| Crystal | Symmetry | experiment | Functional | ΔHf [eV/atom] |
|---|---|---|---|---|
| MnTa12Mo11O48 | Fmmm | - | r2SCAN+U | -2.7 |
| VO2 (vanadium oxide) | Pbca, No. 61 | V2O4 (α, P21/c): formation enthalpy -341.1 kcal/mol (298 K) | DFT (r2SCAN) | -2.6 |
| HfSiTe | P4/nmm, No. 129 | - | r2SCAN+D4 | -0.8 |
| Li3SiTe3 | P-3, No. 147 | - | r2SCAN+rVV10 | -0.7 |
| MgHf2TiN4 (magnesium hafnium titanium nitride) | P-6m2, No. 187 | - | DFT (r2SCAN) | -1.7 |
| MnCr6Hf4VO32 | Cm, No. 8 | - | r2SCAN+rVV10 | -2.3 |
| GaAl3O6 (gallium aluminum oxide) | R-3c, No. 167 | - | PBE0 | -2.9 |
| Ca23ZrW7PoO48 | P-1, No. 2 | - | r2SCANh | -3.0 |
| Pt8Ge5As3S8 | P1, No. 1 | - | DFT (r2SCAN) | -0.6 |
| wurtzite BeSe | P63mc | - | hybrid DFT (HSE06) | -0.9 |
| Cs7CaTe5F23 | P-1, No. 2 | - | r2SCAN+rVV10 | -2.6 |
| AgNiO2 (silver nickel oxide) | C2/m, No. 12 | - | DFT (r2SCAN) | -0.7 |
| Ta6SnC5 | P-3m1 | - | DFT (r2SCAN) | -0.6 |
| Ta2Si (tantalum silicide) | I4/mcm, No. 140 | formation enthalpy -127 kJ/mol (298 K) | DFT (r2SCAN) | -0.6 |
| CuZn6Be8InS16 | R3m, No. 160 | - | DFT (r2SCAN) | -1.0 |
| K2LiTi4Si8O24 | P-1, No. 2 | - | DFT (r2SCAN) | -3.0 |